Computed values

rhombohedral Ti₇C₃N₄ (R3̄m, no. 166) by PET-OMAD-S (machine-learned potential) => elastic constant C44 199.2 GPa, Poisson's ratio (Hill average) 0.223
cubic Co₁₆Al₁₅W (Fm3̄m, no. 225) by r2SCAN+rVV10 => density of states within about 0.4 eV of the Fermi level 0.419 states/eV per atom, spin polarisation near the Fermi level 50.73 %, largest spin moment on one atom 0.550 μB
trigonal Cr₃WMo₂C₆ (P3m1, no. 156) by GGA-PBEsol => elastic constant C33 869.1 GPa, elastic constant C44 278.6 GPa, Poisson's ratio (Hill average) 0.218
rhombohedral Mg₄NiAu₂ (R3̄m, no. 166) by vdW-DF-cx => density of states within about 0.2 eV of the Fermi level 0.366 states/eV per atom